## 4H-SiC (P63mc), Sc on Si's site next to a vacancy of C, 4H polytype, charge +1, on the C site with 4 Si at 1.88 to 1.90 Å and the Si site with 4 C at 1.88 to 1.89 Å
DFT-r2SCAN results
remark: the vacancy's electrons may be shared out unevenly
mean QTAIM charge q(C) of 2 atoms 3.8 Å from the centre of the defect: -2.72 e

## pristine ruthenium (0001) substrate, C atom (bonded to 2 H, C and P) of intact adsorbed BuPO3H2, θ = 0.63 nm⁻²
r2SCAN on r2SCAN+rVV10 geometries results
atoms-in-molecules (AIM) charge on C in the ground state: -0.66 e
Bader charge on core-ionised C, counting the hole's positive charge: -1.42 e
Bader electron gain ΔN of the adsorbate in response to core ionization (overestimates the transferred charge): 0.37

## OH- and NH-covered beta-phase Si3N4(0001) (6.0 and 6.0 per nm², respectively), C atom (in C12H33HfN4; bonded to 2 H, N and C; one of 4 alike) of reacted Hf(NEtMe)4 (turned into C12H33HfN4 (with H from the slab, on O)), θ = 0.67 nm⁻²
r2SCAN on r2SCAN+rVV10 geometries results
remark: the surface is metastable, as it has a lower form; other products may be lower
atoms-in-molecules (AIM) charge on C in the ground state: 0.36 e
Bader charge on core-ionised C, counting the hole's positive charge: -0.74 e
Bader electron gain ΔN of the adsorbate in response to core ionization (overestimates the transferred charge): 0.08
range (max − min) of C 1s shifts over like atoms in the initial-state approximation: 0.40 eV

## wurtzite aluminium nitride (P63mc), defect pair of a C-on-N substitution and a Hf-on-Al substitution (C_N–Hf_Al), charge 0, atom: C with 3 Al at 1.92 Å and 1 Hf at 2.03 Å, part of the defect
DFT-r2SCAN results
QTAIM atomic charge of C in the ground state: -2.60 e

## pristine titanium (0001) substrate, C atom (in C5H7O; bonded to H and 2 C, and to Ti of the surface) of reacted acetylacetone (enol) (split into C5H7O (on Ti), O (on Ti) and H (on Ti)), θ = 0.84 nm⁻²
r2SCAN on r2SCAN+rVV10 geometries results
remark: other products may be lower
atoms-in-molecules (AIM) charge on C in the ground state: -0.18 e
Bader charge on core-ionised C, counting the hole's positive charge: -1.29 e
Bader electron gain ΔN of the adsorbate in response to core ionization (overestimates the transferred charge): 0.85

## fluorinated bixbyite Y2O3(111), with 3.1 bridging F per nm², C atom (in C3H9Si; bonded to 3 H and Si; C-Si 1.85 Å) of reacted SiMe3Cl (split into C3H9Si (on O) and Cl (on Y)), coverage 0.52 per nm²
r2SCAN on r2SCAN+rVV10 geometries results
remark: other products may be lower
atoms-in-molecules (AIM) charge on C in the ground state: -0.78 e
Bader charge on core-ionised C, counting the hole's positive charge: -1.44 e
Bader electron gain ΔN of the adsorbate in response to core ionization (overestimates the transferred charge): 0.12

## amorphous InGaZnO4 with 6.9 OH per nm², C atom (bonded to 3 H and In; C-In 2.20 Å) of intact adsorbed (3-dimethylaminopropyl)dimethylindium, coverage 0.86 per nm²
r2SCAN on r2SCAN+rVV10 geometries results
remark: one small patch, and a learned potential made the glass; the surface is metastable, as it has a lower form; partly dissociated, with a bond stretched by over 18%; a bond of the surface opens
atoms-in-molecules (AIM) charge on C in the ground state: -0.35 e
Bader charge on core-ionised C, counting the hole's positive charge: -1.20 e
Bader electron gain ΔN of the adsorbate in response to core ionization (overestimates the transferred charge): 0.11

## hydroxylated MgO(111) (13.1 bridging OH/nm²), C atom (bonded to 3 H and C; one of 2 alike) of intact adsorbed ZnEt2, θ = 1.09 nm⁻²
r2SCAN on r2SCAN+rVV10 geometries results
atoms-in-molecules (AIM) charge on C in the ground state: 0.09 e
Bader charge on core-ionised C, counting the hole's positive charge: -1.06 e
Bader electron gain ΔN of the adsorbate in response to core ionization (overestimates the transferred charge): 0.10
range (max − min) of C 1s shifts over like atoms in the initial-state approximation: 0.27 eV

## ZrO2(-111) (monoclinic, hydroxylated, bridging OH at 4.5 nm⁻²), C atom (in C2H6NZr; bonded to 3 H and N; one of 2 alike) of the adsorbed product of the step O-H* + (O)2Zr(NMe2)2* → (O)3Zr(NMe2)* + HNMe2 (earlier: Zr(NMe2)4 binds at O-H and loses NMe2 as HNMe2, then the grafted group loses NMe2 as HNMe2 to another O-H), θ = 0.75 nm⁻²
r2SCAN on r2SCAN+rVV10 geometries results
remark: the product may have lower forms
atoms-in-molecules (AIM) charge on C in the ground state: 0.45 e
Bader charge on core-ionised C, counting the hole's positive charge: -0.73 e
Bader electron gain ΔN of the adsorbate in response to core ionization (overestimates the transferred charge): 0.18
range (max − min) of C 1s shifts over like atoms in the initial-state approximation: 0.19 eV

## bare Al(111), C atom (in C4F4; bonded to F and 2 C; C-F 1.35 Å, C-C 1.35 to 1.45 Å) of reacted hexafluorobutadiene (split into 2 × F (on Al) and C4F4 (on Al)), coverage 0.91 per nm²
r2SCAN on r2SCAN+rVV10 geometries results
remark: other products may be lower
atoms-in-molecules (AIM) charge on C in the ground state: 0.52 e
Bader charge on core-ionised C, counting the hole's positive charge: -0.54 e
Bader electron gain ΔN of the adsorbate in response to core ionization (overestimates the transferred charge): 0.64

## an extra C atom in amorphous W36Si14N50, in one cell, at the most stable site, with nearby atoms Si 1.88, W 2.07, W 2.16, W 2.16, W 2.26 Å away
DFT-r2SCAN results
remark: a most stable site has a host atom moved to another place, and a lower one may have been missed; a learned potential made the glass
AIM charge of C: -1.78 e
approximate partial molar volume of carbon (per atom): 3.1 Å³
maximum atomic displacement in the host (occurring for N): 2.67 Å

## bare NiSi(010), in the setting Pnma, whose b is the shortest axis, C atom (bonded to O and Co, and to Ni of the surface; one of 2 alike) of intact adsorbed dicobalt hexacarbonyl tert-butylacetylene, coverage 0.44 per nm²
r2SCAN on r2SCAN+rVV10 geometries results
remark: the thin slab distorts; the surface is metastable, as it has a lower form; partly dissociated, with a bond stretched by over 18%; a bond of the surface opens
atoms-in-molecules (AIM) charge on C in the ground state: 0.76 e
Bader charge on core-ionised C, counting the hole's positive charge: 0.06 e
Bader electron gain ΔN of the adsorbate in response to core ionization (overestimates the transferred charge): 0.95
range (max − min) of C 1s shifts over like atoms in the initial-state approximation: 0.30 eV

## clean GaAs(110) slab, C atom (bonded to 3 H and Al; C-Al 1.95 Å) of intact adsorbed AlMe2Cl, θ = 0.74 nm⁻²
r2SCAN on r2SCAN+rVV10 geometries results
atoms-in-molecules (AIM) charge on C in the ground state: -0.70 e
Bader charge on core-ionised C, counting the hole's positive charge: -1.35 e
Bader electron gain ΔN of the adsorbate in response to core ionization (overestimates the transferred charge): 0.17

## aminated monoclinic HfO2(001) (bridging NH2: 3.8 nm⁻², bridging OH: 3.8 nm⁻²), C atom (in C4F5; bonded to 2 F and C; C-F 1.32 Å, C-C 1.33 Å) of reacted hexafluorobutadiene (split into C4F5 (on O) and F (on Hf)), θ = 0.95 nm⁻²
r2SCAN on r2SCAN+rVV10 geometries results
remark: the surface is metastable, as it has a lower form; other products may be lower
atoms-in-molecules (AIM) charge on C in the ground state: 1.00 e

## clean GaN(10-10) slab, C atom (in C8H13Pt; bonded to H and 2 C; one of 2 alike) of reacted Pt(MeCp)Me3 (split into C8H13Pt (on Ga and N) and CH3 (on Ga)), θ = 1.01 nm⁻²
r2SCAN on r2SCAN+rVV10 geometries results
remark: other products may be lower
atoms-in-molecules (AIM) charge on C in the ground state: -0.27 e
Bader charge on core-ionised C, counting the hole's positive charge: -1.24 e
Bader electron gain ΔN of the adsorbate in response to core ionization (overestimates the transferred charge): 0.32
range (max − min) of C 1s shifts over like atoms in the initial-state approximation: 0.27 eV

## added carbon atom in amorphous Ti35Al15N50, in one cell, at the highest saddle of the easiest endless path, with nearby atoms N 1.90, Ti 1.94, Ti 2.15, Ti 2.19 Å away
DFT-r2SCAN results
remark: a learned potential made the glass
AIM charge of C: -1.25 e
approximate partial molar volume of carbon (per atom): 3.9 Å³
change in the cell's magnetic moment on adding C: 0.79 μ_B
maximum atomic displacement in the host (occurring for Ti): 0.21 Å